Simulation summary

HSE06 gives tin silicide (SnSi3) (P-4m2) (+3% axial strain in the [100] direction) a computed smallest direct gap of 0.720 eV. HSE06 gives sodium barium aluminum hydride (NaBaAlH6) (F-43m) a computed smallest direct gap of 3.932 eV and a hole mass (harmonic mean over directions) of 0.732 m_e. PBEsol gives α-CaF2 ((110) in-plane biaxial strain of +1%) a computed smallest direct gap of 7.406 eV. In experiments on unstrained CaF2 (fluorite, Fm-3m), the smallest direct gap is 11.7 eV (single crystal, Γ15-Γ1 interband transition, above exciton peak, reflection spectra). r²SCAN gives Li7TaO6 (R3) (-2.4% biaxial strain in the (0001) plane) a computed smallest direct gap of 5.298 eV. HSE06 predicts that GeSi5 (Imm2) (at p = 6 GPa) has a computed smallest direct gap of 1.580 eV. HSE06+D3 predicts that AgNCO (P21/m) ((001) in-plane biaxial strain of -1%) has a computed smallest direct gap of 4.666 eV. MN12-SX gives gallium bismuth selenide (GaBiSe) (P21/m) (same cell size and shape as AlBiSe) a computed smallest direct gap of 1.032 eV. PBEsol0 gives MgZn3Se2Te2 (P3m1) a computed smallest direct gap of 2.228 eV.